Simulation summary

crystal & system & method & remark & ligand-uptake reaction energy [eV] \\
\hline
amorphous HfO2 with 6.7 F per nm² & reaction Hf(CH3)* + F* + CH4(g) → Hf(CH3)2* + HF(g) at a top Hf atom (originally bonded to 5 F and 1 O), 1.19 nm² cell & rev-vdW-DF2//r²SCAN+rVV10 & not checked against measurements; a state may be metastable; one patch of a glass that a learned potential made; the surface is metastable, as it has a lower form & 2.64 \\
a-AlOF & reaction AlH* + F* + SiH4(g) → AlH2* + SiH3F(g) at a top Al atom (originally bonded to 4 F and 2 O), on a reconstructed surface, cell area 1.39 nm² & HSE06-D3(BJ)//r²SCAN+rVV10 & not checked against measurements; a state may be metastable; one site of one small amorphous model & 0.98 \\
CuCl$_2$(001) & reaction Cu(HCOO)* + Cl* + HCOOH(g) → Cu(HCOO)2* + HCl(g) at a top Cu atom (originally bonded to 4 Cl), surface unit cell of 1.67 nm² & RPBE//r²SCAN+rVV10 & not checked against measurements; a lower magnetic state may exist; a state may be metastable; its electronic state is in doubt & 0.93 \\
fluorinated m-ZrO$_2$($\bar{1}$11) with 18.0 F/nm² & reaction Zr(NMe2)3* + F* + HNMe2(g) → Zr(NMe2)4* + HF(g) at a top Zr atom (originally bonded to already come out onto the surface, 6.4 Å from its site, and has 6 F), on a reconstructed surface, cell area 1.33 nm² & r²SCAN+rVV10 & not checked against measurements; a state may be metastable; includes a rearrangement of the surface; the surface has many rebuilt forms, and lower ones may exist; the surface is metastable, as it has a lower form & 0.66 \\
HfF$_4$(100) & reaction Hf* + F* + CH3COOH(g) → Hf(CH3COO)* + HF(g) at a top Hf atom (originally bonded to 6 F), surface unit cell of 1.52 nm² & rev-vdW-DF2//r²SCAN+rVV10 & not checked against measurements & -0.62 \\
fivefold site of GaF$_3$(01$\bar{1}$2) & reaction Ga(CH3)2* + F* + Al(CH3)3(g) → Ga(CH3)3* + AlF(CH3)2(g) at a top Ga atom (originally bonded to 5 F), surface unit cell of 2.01 nm² & HSE06-D3(BJ)//r²SCAN+rVV10 & not checked against measurements; a state may be metastable & -0.11 \\
fluorinated anatase TiO2(101), with 10.3 F per nm² & reaction Ti(acac)3* + F* + Hacac(g) → Ti(acac)4* + HF(g) at a top Ti atom (originally bonded to 4 O and 2 F), 1.16 nm² cell & RPBE//r²SCAN+rVV10 & not checked against measurements; a state may be metastable; crowded by its periodic images & 0.99 \\
LaF$_3$(0001) & reaction La* + DME(g) → La(DME)* (DME = 1,2-dimethoxyethane) at a top La atom (originally bonded to 9 F), surface unit cell of 1.33 nm² & RPBE//r²SCAN+rVV10 & not checked against measurements & 0.21 \\
NiCl$_2$(10$\bar{1}$4) with one added NiCl$_2$ unit & reaction Ni(NH3)* + NH3(g) → Ni(NH3)2* at the added Ni atom (originally bonded to 4 Cl), surface unit cell of 1.44 nm² & RPBE//r²SCAN+rVV10 & not checked against measurements & -0.58 \\
β-ZrF$_4$($\bar{1}$11) slab & reaction Zr* + F* + CH3OH(g) → Zr(OCH3)* + HF(g) at a top Zr atom (originally bonded to 6 F), surface unit cell of 1.80 nm² & RPBE//r²SCAN+rVV10 & not checked against measurements & 0.20 \\
Ir(111) carrying one adatom & reaction Ir(hfac)* + Hhfac(g) → Ir(hfac)2* + 0.5 H2(g) at the added Ir atom (originally bonded to 3 Ir), surface unit cell of 1.59 nm² & rev-vdW-DF2//r²SCAN+rVV10 & not checked against measurements & -1.48 \\
fluorinated α-Al2O3(0001), with 15.3 F per nm² & reaction AlBr* + F* + HBr(g) → AlBr2* + HF(g) at a top Al atom (originally bonded to 3 O and 3 F), 1.37 nm² cell & r²SCAN+rVV10 & not checked against measurements; a state may be metastable & 1.80 \\
Rh(111) carrying one adatom & reaction RhCl2(CO)* + CO(g) → RhCl2(CO)2* at the added Rh atom (originally bonded to 3 Rh), surface unit cell of 1.55 nm² & r²SCAN+rVV10 & not checked against measurements; a state may be metastable; its electronic state is in doubt; r2SCAN+rVV10's magnetism here may be an artefact & -2.49 \\
α-AlF3(01-12) at its fivefold site & reaction Al(CO)* + CO(g) → Al(CO)2* at a top Al atom (originally bonded to 5 F), 1.92 nm² cell & rev-vdW-DF2//r²SCAN+rVV10 & not checked against measurements; a state may be metastable & 1.74 \\
MgF$_2$(110) & reaction Mg* + F* + Hhfac(g) → Mg(hfac)* + HF(g) at a top Mg atom (originally bonded to 5 F), surface unit cell of 1.58 nm² & RPBE//r²SCAN+rVV10 & not checked against measurements & 0.62 \\
ZnF$_2$(110) & reaction Zn(CH3)* + F* + CH4(g) → Zn(CH3)2* + HF(g) at a top Zn atom (originally bonded to 5 F), surface unit cell of 1.65 nm² & RPBE//r²SCAN+rVV10 & not checked against measurements; a state may be metastable & 2.60 \\